First-principles data

- Y4Ag2ZnGa [R-3m]: LDA density of states within about 0.2 eV of the Fermi energy 0.946 states/eV per atom
- AgSeO2F [No. 11], on the lattice of NaSeO2F: HSE06 computed E_g (direct) 4.092 eV, orientationally averaged effective hole mass (harmonic average) 3.068 m₀
- Cu4ZnCdSn2S8 [C2], +2% biaxial strain in the (001) plane: r2SCAN computed E_g (direct) 0.285 eV
- NbRh5 [No. 65], -2.4% biaxial strain in the (010) plane: PBEsol density of states within about 0.2 eV of the Fermi energy 0.831 states/eV per atom, E(ε) − E(0) 25.24 meV/atom, average in-plane normal stress (+ tensile, − compressive) -12.08 GPa
- Li2MnCl4 [I-4]: sX-LDA effective mass of electrons 0.45 m₀
- K2BaIrO5 [No. 71], +1% biaxial strain in the (001) plane, other dimensions held: MACE-MPA-0 (machine-learned potential) E(ε) − E(0) 1.716 meV/atom, average in-plane normal stress (+ tensile, − compressive) 1.594 GPa
- MgIn2GeN4 [No. 121]: r2SCAN orientationally averaged effective hole mass (harmonic average) 0.338 m₀, isotropic shear modulus μ (Hill approximation) 69.93 GPa, Hill-averaged Young's modulus 181.4 GPa, elastic modulus C11 210.9 GPa, elastic modulus C12 113.8 GPa
- TiPt3Ag2 [No. 65]: PBEsol density of states within about 0.2 eV of the Fermi energy 0.430 states/eV per atom, isotropic shear modulus μ (Hill approximation) 76.43 GPa, Hill-averaged Young's modulus 203.8 GPa, ν_H 0.333, isotropic aggregate V_P 4.470 km s⁻¹, polycrystalline transverse sound velocity 2.235 km s⁻¹
- B6NP5 [Pmm2], -1.5% biaxial strain in the (001) plane: DD-RSH-CAM computed E_g (direct) 1.724 eV, median optical excitation energy 7.287 eV
- InGa2BP4 [P-4m2]: LAK (remark: doubtful: it includes the strain energy of another functional's geometry) E_f -0.28 eV atom⁻¹
- InAl5P3Sb3 [No. 156], +1.6% biaxial strain in the (0001) plane, other dimensions held: mBEEF (remark: doubtful: the gap is so narrow that the bands may be crossed or inverted) computed bandgap 0.12 eV
- ZrFeCo [No. 74]: GAM computed bandgap 0.00 eV
- magnesium dicarbide (MgC2) [No. 136], -0.75% biaxial strain in the (110) plane: r2SCAN average volume per atom 12.5 Å3/atom
- Ba2TlSbO6 [No. 123]: r2SCAN average volume per atom 15.2 Å3/atom
- RbAuSe [Cmcm]: GW (G0W0 from PBE) computed bandgap 2.81 eV
- PtNiAl2 [No. 221]: PBEsol E_f -0.82 eV atom⁻¹
- Ti3Ga4 [Immm]: SevenNet-l3i5 (machine-learned potential) isotropic shear modulus μ (Hill approximation) 30.97 GPa, Hill-averaged Young's modulus 85.85 GPa, ν_H 0.386, isotropic aggregate V_P 5.218 km s⁻¹, polycrystalline transverse sound velocity 2.248 km s⁻¹, Θ_D (elastic) 297.9 K
- LaCuPb [No. 186], +0.75% biaxial strain in the (10-10) plane: r2SCAN+SOC density of states within about 0.2 eV of the Fermi energy 0.201 states/eV per atom
- Ag2CdGeTe4 [I-42m]: HSE06 computed E_g (direct) 0.531 eV
- Rh2NiCu2Al5 [No. 8]: PBEsol density of states within about 0.2 eV of the Fermi energy 0.395 states/eV per atom
- UIrPb2 [Immm]: PBEsol net spin moment 0.45 μB/atom
- V2MoGe2 [No. 127]: PET-OMAD-S (machine-learned potential) average volume per atom 14.1 Å3/atom
- MoIr2Co [No. 63], +0.75% biaxial strain in the (001) plane: LDA density of states within about 0.2 eV of the Fermi energy 0.891 states/eV per atom
- Ca3Ta2O3S4 [P63]: SevenNet-0 (machine-learned potential) (remark: without LO-TO splitting) ω_max(Γ) 778 cm-1